DFT results

Calculations on BiGaNi2TiHf (space group Fdd2) with SevenNet-l3i5 (machine-learned potential) yield a volume of 18.2 Å³ per atom. With DFT (r2SCAN), we obtain for the (100) surface of K2NaTiOF5 (space group I4mm) (5.9 Å film) an electron affinity of 2.15 eV. Calculations on an Al dopant on a Zn site (Al_{Zn}) (site 2 of 2) in ordered Cd0.5Zn0.5O (space group P2) (1 out of 6) with DFT-PBEsol yield a substitution energy of -3.80 eV. With DFT (LDA), we obtain for Te substituting for P (site 2 of 2) in KNaMg2P2 (space group P4mm) (1 in 8) (remark: doubtful: the k-mesh, or the interpolation on it, may be too coarse) a net spin moment of the cell of 0.000 μB and a largest spin moment on one atom of 0.000 μB.